Calculated properties

Task: estimate the PBE0-D3(BJ) on r2SCAN+rVV10 geometries result for one H2O molecule in GeSe glass (at one cell's bottleneck, centred 1.98 Å from the nearest atom of the undisturbed glass, closest contact H to Se 2.06 Å) (remark: not checked against measurements; a learned potential made the glass; a lower path may be missing).
Answer: permeation energy barrier ΔE_perm (top of the easiest pathway through the glass, with the free gas as zero) 0.69 eV and diffusion barrier (highest point on the lowest-barrier path through the glass, relative to the lowest-energy site) 1.15 eV

Task: estimate the r2SCAN+rVV10 result for one triplet O2 molecule in Ga2O3 glass (at one cell's bottleneck, in a ring of 5 Ga and 5 O atoms, centred 1.44 Å from the nearest atom of the undisturbed glass, closest contact O to Ga 2.17 Å) (remark: not checked against measurements; a learned potential made the glass; bonds of the glass change; the search can miss sites where the gas takes an electron or reacts; the gas is partly an ion, which semilocal DFT favours).
Answer: permeation energy barrier ΔE_perm (top of the easiest pathway through the glass, with the free gas as zero) 3.04 eV, diffusion barrier (highest point on the lowest-barrier path through the glass, relative to the lowest-energy site) 2.50 eV and ΔZPE (permeation barrier) 0.05 eV

Task: estimate the r2SCAN on r2SCAN+rVV10 geometries result for one NO molecule in As2Se3 glass (at one cell's bottleneck, centred 1.96 Å from the nearest atom of the undisturbed glass, closest contact N to Se 2.66 Å) (remark: not checked against measurements; a learned potential made the glass; the search can miss sites where the gas takes an electron or reacts).
Answer: permeation energy barrier ΔE_perm (top of the easiest pathway through the glass, with the free gas as zero) 0.65 eV and diffusion barrier (highest point on the lowest-barrier path through the glass, relative to the lowest-energy site) 0.75 eV

Q: What does PBE0-D3(BJ) on r2SCAN+rVV10 geometries give for one triplet O2 molecule in amorphous La2Si2O7 (at one cell's bottleneck, centred 1.75 Å from the nearest atom of the undisturbed glass, closest contact O to O 2.45 Å) (remark: not checked against measurements; a learned potential made the glass; bonds of the glass change; the search can miss sites where the gas takes an electron or reacts; the barrier is only a lower bound for its path; a lower path may be missing)?
A: The permeation energy barrier ΔE_perm (top of the easiest pathway through the glass, with the free gas as zero) is 1.83 eV and the diffusion barrier (highest point on the lowest-barrier path through the glass, relative to the lowest-energy site) is 1.88 eV.

Task: estimate the rev-vdW-DF2 on r2SCAN+rVV10 geometries result for one NH3 molecule in TiSi2O6 glass (at one cell's bottleneck, in a ring of 5 Ti, 7 Si and 12 O atoms, centred 1.95 Å from the nearest atom of the undisturbed glass, closest contact H to O 2.20 Å) (remark: not checked against measurements; a learned potential made the glass; a lower path may be missing).
Answer: permeation energy barrier ΔE_perm (top of the easiest pathway through the glass, with the free gas as zero) 0.17 eV and diffusion barrier (highest point on the lowest-barrier path through the glass, relative to the lowest-energy site) 1.35 eV

Q: What does r2SCAN on r2SCAN+rVV10 geometries give for one N2 molecule in amorphous GeO2 (at one cell's bottleneck, in a ring of 8 Ge and 8 O atoms, centred 2.1 Å from the nearest atom of the undisturbed glass, closest contact N to O 2.56 Å) (remark: not checked against measurements; a learned potential made the glass; the top is approximate, as no saddle converged)?
A: The permeation energy barrier ΔE_perm (top of the easiest pathway through the glass, with the free gas as zero) is 0.92 eV and the diffusion barrier (highest point on the lowest-barrier path through the glass, relative to the lowest-energy site) is 1.01 eV.

Q: What does r2SCAN+rVV10 give for one H2O molecule in Nb2O5 glass (at one cell's bottleneck, centred 1.93 Å from the nearest atom of the undisturbed glass, closest contact H to O 1.69 Å) (remark: not checked against measurements; a learned potential made the glass; for the intact gas, which may also react with the glass)?
A: The permeation energy barrier ΔE_perm (top of the easiest pathway through the glass, with the free gas as zero) is 0.08 eV, the diffusion barrier (highest point on the lowest-barrier path through the glass, relative to the lowest-energy site) is 1.40 eV and the ΔZPE (permeation barrier) is 0.11 eV.

Q: What does r2SCAN on r2SCAN+rVV10 geometries give for one Ne atom in Y2Si2O7 glass (at one cell's bottleneck, in a ring of 2 Y, 3 Si and 5 O atoms, centred 1.22 Å from the nearest atom of the undisturbed glass, closest contact Ne to O 2.34 Å) (remark: not checked against measurements; a learned potential made the glass; bonds of the glass change)?
A: The permeation energy barrier ΔE_perm (top of the easiest pathway through the glass, with the free gas as zero) is 2.19 eV and the diffusion barrier (highest point on the lowest-barrier path through the glass, relative to the lowest-energy site) is 2.05 eV.

Task: estimate the rev-vdW-DF2 on r2SCAN+rVV10 geometries result for one triplet O2 molecule in HfO2 glass (remark: not checked against measurements; a learned potential made the glass; the search can miss sites where the gas takes an electron or reacts; for the intact gas, which may also react with the glass; may be too low, as a cell with no path isn't counted; in some cells the gas only turns or shifts at the saddle, or the gas is partly an ion, which semilocal DFT favours, or some of the gas's spin passes to the glass, or a lower path may be missing, or the top is approximate, as no saddle converged).
Answer: median E_a for permeation (highest transition state on the easiest route through the glass vs. the free gas, n = 4 cells) 3.39 eV and median migration energy E_m of 4 model cells (deepest site to the peak of the lowest-barrier path across the glass) 2.32 eV

Task: estimate the r2SCAN on r2SCAN+rVV10 geometries result for one H2O molecule in methyl-terminated OSG (SiCOH) with Me/Si ≈ 0.67 (Si27C18O45H54 cell) (at one cell's bottleneck, in a ring of 12 Si and 12 O atoms, centred 2.22 Å from the nearest atom of the undisturbed glass, closest contact H to H 1.95 Å) (remark: not checked against measurements; the glass is a bond-switching model; a lower path may be missing).
Answer: permeation energy barrier ΔE_perm (top of the easiest pathway through the glass, with the free gas as zero) 0.24 eV and diffusion barrier (highest point on the lowest-barrier path through the glass, relative to the lowest-energy site) 0.57 eV

Q: What does r2SCAN on r2SCAN+rVV10 geometries give for one Kr atom in MgAl2O4 glass (at one cell's bottleneck, in a ring of 5 Al, 1 Mg and 6 O atoms, centred 1.3 Å from the nearest atom of the undisturbed glass, closest contact Kr to O 2.50 Å) (remark: not checked against measurements; a learned potential made the glass; bonds of the glass change; a lower path may be missing)?
A: The permeation energy barrier ΔE_perm (top of the easiest pathway through the glass, with the free gas as zero) is 6.03 eV and the diffusion barrier (highest point on the lowest-barrier path through the glass, relative to the lowest-energy site) is 3.59 eV.

Q: What does r2SCAN+rVV10 give for one Ar atom in WO3 glass (remark: not checked against measurements; a learned potential made the glass; its cells are open ones, with large voids; in some cells one of the path's saddles is unconfirmed, so the barrier may be too low, or a lower path may be missing, or the top is approximate, as no saddle converged)?
A: The median E_a for permeation (highest transition state on the easiest route through the glass vs. the free gas, n = 3 cells) is -0.11 eV and the E_top − E_gas for permeation, ZPE included (highest point of the easiest path through the glass above the free-gas level, 3-cell median) is -0.10 eV.

Task: estimate the r2SCAN+rVV10 result for one He atom in amorphous Sc2O3 (remark: not checked against measurements; a learned potential made the glass; in some cells a lower path may be missing).
Answer: median E_a for permeation (highest transition state on the easiest route through the glass vs. the free gas, n = 5 cells) 1.69 eV, E_top − E_gas for permeation, ZPE included (highest point of the easiest path through the glass above the free-gas level, 5-cell median) 1.77 eV, median migration energy E_m of 5 model cells (deepest site to the peak of the lowest-barrier path across the glass) 1.18 eV and E_top − E_site for diffusion, ZPE included (highest point of the easiest path through the glass above the lowest-energy site, 5-cell median) 1.19 eV

Task: estimate the PBE0-D3(BJ) on r2SCAN+rVV10 geometries result for one H2 molecule in Hf2Si2O5N2 glass (at one cell's bottleneck, centred 1.77 Å from the nearest atom of the undisturbed glass, closest contact H to O 1.83 Å) (remark: not checked against measurements; a learned potential made the glass; bonds of the glass change; what the saddle joins is unconfirmed; the barrier is only a lower bound for its path).
Answer: permeation energy barrier ΔE_perm (top of the easiest pathway through the glass, with the free gas as zero) 1.75 eV and diffusion barrier (highest point on the lowest-barrier path through the glass, relative to the lowest-energy site) 1.75 eV

Task: estimate the rev-vdW-DF2 on r2SCAN+rVV10 geometries result for one triplet O2 molecule in SnO2 glass (at one cell's bottleneck, in a ring of 5 Sn and 5 O atoms, centred 1.43 Å from the nearest atom of the undisturbed glass, closest contact O to O 2.15 Å) (remark: not checked against measurements; a learned potential made the glass; the search can miss sites where the gas takes an electron or reacts).
Answer: permeation energy barrier ΔE_perm (top of the easiest pathway through the glass, with the free gas as zero) 2.95 eV and diffusion barrier (highest point on the lowest-barrier path through the glass, relative to the lowest-energy site) 2.20 eV